Simulation summary

Zr3SSe3Te2 (P3m1, no. 156) | r2SCAN-L | density of states within about 0.2 eV of the Fermi energy: 0.188 states/eV per atom
TlBr2I (C2/m, no. 12) | rVV10 | wavenumber of the lowest-lying optical phonon at the Brillouin zone centre (negative if imaginary): 21.96 cm⁻¹
Pb3SnC2Ge2 (Pmm2, no. 25) | HSE06 | density of states within about 0.2 eV of the Fermi energy: 0.208 states/eV per atom
Zr2TiHfN (Pmmm, no. 47) | optPBE-vdW | density of states within about 0.4 eV of the Fermi energy: 0.965 states/eV per atom | enthalpy of mixing ΔH_mix from the P4/mmm end members Hf2Zr2N and Ti2Zr2N: -2.313 meV atom⁻¹
Pd5GeP (P4/mmm, no. 123) | PBEsol | compression modulus: 189 GPa
AuNb (Cmme, no. 67) | MACE-MPA-0 (machine-learned potential) | wavenumber of the lowest-lying optical phonon at the Brillouin zone centre (negative if imaginary): 37.91 cm⁻¹
lithium aluminum disulfide (R-3m, no. 166), lattice parameters set to LiRhS2 values | HSE06 | mean nearest-neighbour (NN) spacing: 2.467 Å | mean distance between the aluminum site and the 6 closest atoms: 2.427 Å
AlPtMoTi (Pmmm, no. 47) | LDA | density of states within about 0.2 eV of the Fermi energy: 0.858 states/eV per atom | Fermi velocity averaged over the Fermi surface: 3.113 10⁵ m/s